First-principles data

compound & case & functional & result \\
\hline
gaseous AuCl(thf) & thf: tetrahydrofuran & PBE0-D3(BJ) & dipole moment 9.06 D; highest occupied molecular orbital (HOMO) energy -6.85 eV; computed energy difference between the LUMO and the HOMO 5.98 eV; zero-point vibrational correction 316.2 kJ/mol; standard entropy S° at 298 K 399 J/(mol K); wavenumber of the strongest IR-active mode in the harmonic approximation 941 cm-1 \\
gaseous Hf(Si(OSiH3)3)Cp2Cl & - & ωB97X-D3(BJ) & dipole moment 4.59 D \\
gaseous CuCp(thf) & thf: tetrahydrofuran & PBE0-D3(BJ) & dipole moment 5.68 D; highest occupied molecular orbital (HOMO) energy -5.15 eV; computed energy difference between the LUMO and the HOMO 4.67 eV; zero-point vibrational correction 529.6 kJ/mol; standard entropy S° at 298 K 451 J/(mol K); wavenumber of the strongest IR-active mode in the harmonic approximation 741 cm-1 \\
an isolated pair of neutral H and Hg atoms & lowest electronic state found, positive if the Hg end is positive & scalar-relativistic r²SCAN & μ at 0.3 Å separation -0.30 D; μ at 0.35 Å separation -0.33 D; μ at 0.4 Å separation -0.32 D; μ at 0.45 Å separation -0.30 D; μ at 0.5 Å separation -0.29 D; μ at 0.6 Å separation -0.36 D \\
gaseous ReCp(CO)2(PH3) & - & PBE0-D3(BJ) & dipole moment 4.40 D; highest occupied molecular orbital (HOMO) energy -6.14 eV; computed energy difference between the LUMO and the HOMO 5.60 eV; zero-point vibrational correction 342.9 kJ/mol; standard entropy S° at 298 K 455 J/(mol K); wavenumber of the strongest IR-active mode in the harmonic approximation 2005 cm-1 \\
gaseous RuH(NHSi(NH2)3)(dmbd)(CO)2 & dmbd: 2,3-dimethylbutadiene & ωB97X-D3(BJ) & dipole moment 3.72 D \\
gaseous Hf(CH3NCH2)(N(CH3)2)3 & - & ωB97X-D3(BJ) & dipole moment 1.38 D \\
gaseous WOClF3 & - & ωB97X-D3(BJ) & dipole moment 0.60 D \\
isolated neutral P–Fe atom pair & lowest state found, positive when the dipole vector (− to +) points toward Fe & scalar-relativistic r²SCAN & μ at 0.2 Å separation -4.86 D; μ at 0.25 Å separation -3.07 D; μ at 0.3 Å separation -3.05 D; μ at 0.35 Å separation -3.07 D; μ at 0.4 Å separation -1.19 D; μ at 0.45 Å separation 0.85 D \\
gaseous WF5(OEt) & name: ethoxopentafluorotungsten & ωB97M-V without VV10//ωB97X-D3(BJ) & dipole moment 4.93 D \\
gaseous i-C3F7I & name: heptafluoro-2-iodopropane & ωB97M-V without VV10//ωB97X-D3(BJ) & dipole moment 1.27 D \\
gaseous ZnH(OtBu) & name: (tert-butoxo)hydridozinc & ωB97M-V without VV10//ωB97X-D3(BJ) & dipole moment 1.00 D \\
isolated neutral Ar–I atom pair & lowest state found, positive when the dipole vector (− to +) points toward I & scalar-relativistic r²SCAN & μ at 1.2 Å separation -2.49 D; μ at 1.3 Å separation -0.35 D; μ at 1.4 Å separation -0.44 D; μ at 1.5 Å separation -0.50 D; μ at 1.6 Å separation -0.99 D; μ at 1.8 Å separation -2.96 D \\
gaseous Rh(CO)(PF3) & name: carbonyl(trifluorophosphine)rhodium & ωB97M-V without VV10//ωB97X-D3(BJ) & dipole moment 2.97 D \\
gaseous AlMe3(thf) & name: trimethyl(tetrahydrofuran)aluminium & ωB97M-V without VV10//ωB97X-D3(BJ) & dipole moment 5.54 D \\
gaseous Fe(thd)3 & from the crystal with space group C2/c, 4 formula units per primitive cell, hypothetical packing copied from the Sc analogue, an ordered model of a disordered crystal & rev-vdW-DF2 & dipole moment 1.82 D; mean r(Fe–O) 2.011 Å \\
an isolated pair of neutral Co and Hf atoms & lowest electronic state found, positive if the Hf end is positive & scalar-relativistic r²SCAN & μ at 0.3 Å separation -0.41 D; μ at 0.35 Å separation 0.60 D; μ at 0.4 Å separation -0.52 D; μ at 0.45 Å separation -0.30 D; μ at 0.5 Å separation -0.01 D; μ at 0.6 Å separation 3.88 D \\
gaseous IrBr(CO)2 & name: bromodicarbonyliridium & ωB97M-V without VV10//ωB97X-D3(BJ) & dipole moment 1.23 D \\
gaseous AlH(SH) & name: hydrido(sulfanyl)aluminium & ωB97M-V without VV10//ωB97X-D3(BJ) & dipole moment 1.50 D \\
an isolated pair of neutral Kr and Rh atoms & lowest electronic state found, positive if the Rh end is positive & scalar-relativistic r²SCAN & μ at 0.3 Å separation -2.49 D; μ at 0.35 Å separation 5.00 D; μ at 0.4 Å separation -0.12 D; μ at 0.45 Å separation 1.95 D; μ at 0.5 Å separation 0.63 D; μ at 0.6 Å separation 0.44 D \\
isolated neutral K–Ru atom pair & lowest state found, positive when the dipole vector (− to +) points toward Ru & scalar-relativistic r²SCAN & μ at 2 Å separation -3.89 D; μ at 2.2 Å separation -5.99 D; μ at 2.4 Å separation -6.24 D; μ at 2.6 Å separation -6.48 D \\
gaseous TiCl3(OEt) & - & PBE0-D3(BJ) & dipole moment 3.96 D; highest occupied molecular orbital (HOMO) energy -9.01 eV; computed energy difference between the LUMO and the HOMO 6.17 eV; zero-point vibrational correction 196.3 kJ/mol; standard entropy S° at 298 K 435 J/(mol K); wavenumber of the strongest IR-active mode in the harmonic approximation 1190 cm-1 \\
gaseous IrCp(C2Me2) & name: (2-butyne)(cyclopentadienyl)iridium & ωB97M-V without VV10//ωB97X-D3(BJ) & dipole moment 0.05 D \\
gaseous AlCl(SH) & name: chloro(sulfanyl)aluminium & ωB97M-V without VV10//ωB97X-D3(BJ) & dipole moment 2.22 D \\